According to HSE06 on r2SCAN geometries, an In atom (neighbours O at 2.12, 2.12, 2.15 and 2.29 Å; H at 2.05 Å; nearest metal Zn at 3.21 Å; 2.05 Å from the defect) at an O vacancy with one H 2.2 Å away (charge 0; as H on metal; the missing O was bonded to 2 In and 1 Ga; the metals nearest to the vacant site are Ga at 1.7 Å, In at 2.0 Å, In at 2.4 Å, Ga at 3.4 Å and Zn at 3.5 Å) in amorphous In-Ga-Zn oxide (In:Ga:Zn = 3:1:2) (remark: a learned potential made the glass; this form is never the stable one in HSE06) has a spin-up minus spin-down s-electron count in the atomic PAW sphere of 0.010 electrons, a p spin population ρp inside the atom's PAW sphere of 0.015 electrons and a nd↑ − nd↓ in the atom's PAW sphere of 0.007 electrons.
According to LAK on r2SCAN geometries, an O atom (neighbours Zn at 1.91 Å (which has 4 O), Ga at 1.92 Å (4 O), In at 2.11 Å (3 O); 2.08 Å from the defect) at an O vacancy with one H 4.1 Å away (charge 0; as H on metal; the missing O was bonded to 1 In and 2 Ga; the metals nearest to the vacant site are In at 1.7 Å, Ga at 2.3 Å, Zn at 2.3 Å, Zn at 3.8 Å and Ga at 3.8 Å) in amorphous InGaZnO4 of low density (4.75 g/cm³) (remark: a learned potential made the glass; this form is never the stable one in HSE06) has a spin-up minus spin-down s-electron count in the atomic PAW sphere of 0.009 electrons and a p spin population ρp inside the atom's PAW sphere of 0.074 electrons.
According to LAK on r2SCAN geometries, an O atom (neighbours Ga at 1.85 Å (which has 4 O), Ga at 1.87 Å (3 O), Zn at 2.15 Å (5 O); 3.6 Å from the defect) at an O vacancy holding one H (charge 0; as H on metal; the missing O was bonded to 2 Ga and 1 Zn; nearest metals Ga at 1.8 Å, Ga at 1.9 Å, Zn at 3.3 Å, Ga at 3.3 Å and Ga at 3.3 Å) in amorphous Ga-Zn oxide (Ga:Zn = 2:1) (remark: a learned potential made the glass; the structure isn't a minimum in HSE06; it may ionize in a larger cell; this form is never the stable one in HSE06) has a spin-up minus spin-down s-electron count in the atomic PAW sphere of 0.007 electrons and a p spin population ρp inside the atom's PAW sphere of 0.065 electrons.
At the r2SCAN level, a Ga atom (neighbours O at 1.89, 1.92, 1.97, 1.99 and 2.25 Å; nearest metal Ga at 2.76 Å; 1.4 Å from the defect) at an O vacancy with one H 3.3 Å away (charge 0; as H on metal; the missing O was bonded to 3 Ga; the metals nearest to the vacant site are Ga at 1.4 Å, Ga at 1.8 Å, Ga at 2.2 Å, Ga at 3.2 Å and Ga at 3.6 Å) in amorphous In-Ga oxide (In:Ga = 1:5) (remark: a learned potential made the glass; this form is never the stable one in HSE06) shows a spin-up minus spin-down s-electron count in the atomic PAW sphere of 0.022 electrons, a p spin population ρp inside the atom's PAW sphere of 0.035 electrons and a nd↑ − nd↓ in the atom's PAW sphere of 0.018 electrons.
At the LAK on r2SCAN geometries level, an H atom (neighbours Ga at 1.57 Å (which has 3 O), Zn at 1.93 Å (4 O); nearest O at 2.43 and 2.63 Å) at an O vacancy with one H 3.4 Å away (charge 0; as H on metal; the missing O was bonded to 1 Ga and 3 Zn; the metals nearest to the vacant site are Zn at 1.7 Å, Ga at 1.8 Å, Zn at 2.0 Å, In at 3.2 Å and Ga at 3.5 Å) in amorphous In-Ga-Zn-O (In:Ga:Zn = 3:2:1) (remark: a learned potential made the glass; this form is never the stable one in HSE06) shows a spin-up minus spin-down s-electron count in the atomic PAW sphere of 0.001 electrons.
At the HSE06 on r2SCAN geometries level, an In atom (neighbours O at 2.13, 2.14, 2.17 and 2.38 Å; nearest metal Zn at 3.06 Å; 2.32 Å from the defect) with the most spin in its sphere at an O vacancy holding one H (charge 0; as H on metal; the missing O was bonded to 2 In and 2 Zn; nearest metals Zn at 1.9 Å, In at 2.3 Å, In at 2.3 Å, Zn at 2.5 Å and Zn at 3.1 Å) in amorphous In-Ga-Zn-O (In:Ga:Zn = 3:1:1) (remark: a learned potential made the glass; it may ionize in a larger cell; this form is never the stable one in HSE06) shows a spin-up minus spin-down s-electron count in the atomic PAW sphere of 0.174 electrons, a p spin population ρp inside the atom's PAW sphere of 0.076 electrons and a nd↑ − nd↓ in the atom's PAW sphere of 0.005 electrons.
At the HSE06 on r2SCAN geometries level, a Ga atom (neighbours O at 1.83, 1.94, 1.94, 1.95 and 2.07 Å; nearest metal Ga at 3.16 Å; 5.96 Å from the defect) at an O vacancy holding one H (charge 0; as H on metal; the missing O was bonded to 3 Ga; nearest metals Ga at 1.5 Å, Ga at 2.9 Å, Ga at 3.1 Å, Ga at 3.2 Å and Ga at 3.3 Å) in a-Ga-Zn-O (cation ratio Ga:Zn = 5:1) (remark: a learned potential made the glass; this form is never the stable one in HSE06) shows a spin-up minus spin-down s-electron count in the atomic PAW sphere of 0.003 electrons, a p spin population ρp inside the atom's PAW sphere of 0.004 electrons and a nd↑ − nd↓ in the atom's PAW sphere of 0.002 electrons.
At the LAK on r2SCAN geometries level, an O atom (neighbours Ga at 1.79 Å (which has 4 O), Zn at 1.96 Å (4 O), Zn at 1.98 Å (3 O); 2.68 Å from the defect) at an O vacancy holding one H (charge 0; as H on metal; the missing O was bonded to 1 Ga and 3 Zn; nearest metals Zn at 1.9 Å, Zn at 2.1 Å, Ga at 2.1 Å, Zn at 3.0 Å and Ga at 3.3 Å) in a-Ga-Zn-O (cation ratio Ga:Zn = 1:1) (remark: a learned potential made the glass; the structure isn't a minimum in HSE06; it may ionize in a larger cell; this form is never the stable one in HSE06) shows a spin-up minus spin-down s-electron count in the atomic PAW sphere of 0.004 electrons and a p spin population ρp inside the atom's PAW sphere of 0.021 electrons.
According to r2SCAN, an In atom (neighbours O at 2.13, 2.17, 2.17 and 2.18 Å; nearest metal Zn at 3.10 Å; 2.05 Å from the defect) with the most spin in its sphere at an O vacancy holding one H (charge 0; as H on metal; the missing O was bonded to 2 In and 1 Zn; nearest metals In at 2.1 Å, In at 2.2 Å, Zn at 2.8 Å, In at 3.5 Å and Zn at 3.7 Å) in a-In-Zn-O (cation ratio In:Zn = 2:1) (remark: a learned potential made the glass; it may ionize in a larger cell; this form is never the stable one in HSE06) has a spin-up minus spin-down s-electron count in the atomic PAW sphere of 0.154 electrons, a p spin population ρp inside the atom's PAW sphere of 0.088 electrons and a nd↑ − nd↓ in the atom's PAW sphere of 0.001 electrons.
At the LAK on r2SCAN geometries level, an In atom (neighbours O at 2.10, 2.11, 2.13, 2.21 and 2.29 Å; nearest metal Zn at 3.19 Å; 4.59 Å from the defect) at an O vacancy holding one H (charge 0; as H on metal; the missing O was bonded to 1 Ga and 3 Zn; nearest metals Zn at 1.5 Å, Zn at 1.9 Å, Zn at 2.3 Å, Ga at 2.5 Å and In at 3.6 Å) in amorphous In-Ga-Zn-O (In:Ga:Zn = 1:3:6) (remark: a learned potential made the glass; it may ionize in a larger cell; this form is never the stable one in HSE06) shows a spin-up minus spin-down s-electron count in the atomic PAW sphere of 0.006 electrons, a p spin population ρp inside the atom's PAW sphere of 0.004 electrons and a nd↑ − nd↓ in the atom's PAW sphere of 0.001 electrons.
At the r2SCAN level, an In atom (neighbours O at 2.15, 2.21, 2.21, 2.25, 2.28 and 2.32 Å; nearest metal Zn at 3.23 Å; 6.36 Å from the defect) at an O vacancy holding one H (charge 0; as H on metal; the missing O was bonded to 4 In; nearest metals In at 1.8 Å, In at 2.4 Å, In at 2.7 Å, In at 2.7 Å and Zn at 3.4 Å) in a-In-Zn-O (cation ratio In:Zn = 5:1) (remark: a learned potential made the glass; it may ionize in a larger cell; this form is never the stable one in HSE06) shows a spin-up minus spin-down s-electron count in the atomic PAW sphere of 0.002 electrons, a p spin population ρp inside the atom's PAW sphere of 0.001 electrons and a nd↑ − nd↓ in the atom's PAW sphere of 0.000 electrons.
At the r2SCAN level, an O atom (neighbours Ga at 1.84 Å (which has 4 O), Ga at 1.86 Å (4 O), Ga at 1.89 Å (4 O); 3.93 Å from the defect) at an O vacancy holding one H (charge 0; as H on metal; the missing O was bonded to 3 Ga; nearest metals Ga at 1.5 Å, Ga at 2.0 Å, Ga at 3.0 Å, Ga at 3.2 Å and Ga at 3.3 Å) in amorphous Ga2O3 (remark: a learned potential made the glass; this form is never the stable one in HSE06) shows a spin-up minus spin-down s-electron count in the atomic PAW sphere of 0.009 electrons and a p spin population ρp inside the atom's PAW sphere of 0.070 electrons.